Calculated properties

r2SCAN predicts that the cubic Cu₃Se₂S₂ (110) surface in I2₁3, #199 has a surface energy of 0.1 J/m². r2SCAN predicts that the orthorhombic ordered Ta₀.₅Nb₀.₅Ni₃ (201) surface in Pmm2, #25 (spin-unpolarized) has a surface energy of 2.6 J/m². r2SCAN gives the tetragonal FePd (103) surface in P4/nmm, #129 a surface energy of 1.8 J/m². r2SCAN gives the (101) surface of Ag2BeSiS4 in I-4 a surface energy of 0.5 J/m².